Simulation summary

Compound  Case  Theory  Al-C distance (bond that the reaction forms) [Å]  Al-C Mayer bond order (bond that the reaction forms)
transition state of the gas-phase ligand exchange Rh(EtCp)(CO)2 + Al(CH3)3 → Rh(CH3)(CO)2 + Al(EtCp)(CH3)2  singlet path, step 1 of 2  ωB97X-D3(BJ)  2.43  0.29